r2SCAN meta-GGA predicts that the Si_Hf-Si_Hf associate in zircon-type HfSiO4 (charge state -2) (remark: such values missed their lab check, which had only other elements) has an initial-state Hf 4f core-level binding energy shift relative to the pristine crystal for an atom 5.2 Å from the defect center of -1.19 eV.